Calculations on CaHf5N6 (No. 12) with r2SCAN yield a DOS at the Fermi level (SOC included) of 0.24 per eV per atom and an E_coh with spin-orbit coupling of 6.93 eV/atom. With r2SCAN, we obtain for Ir6MgSi4 (No. 187) a DOS at the Fermi level (SOC included) of 0.32 per eV per atom and an E_coh with spin-orbit coupling of 5.99 eV/atom.